According to DFT-PBEsol, In2GaAs2Sc3N8 (Pm) (remark: doubtful: the cell and its end members may not have kept one structure) has an enthalpy of mixing ΔH_mix from the Pm end members In2Ga3Sc3N8 and In2As3Sc3N8 of 54.79 meV atom⁻¹. According to DFT-r2SCAN, In2Ga2AsSc3N8 (Pm) (remark: doubtful: the cell and its end members may not have kept one structure) has an enthalpy of mixing ΔH_mix from the Pm end members In2Ga3Sc3N8 and In2As3Sc3N8 of 52.61 meV atom⁻¹.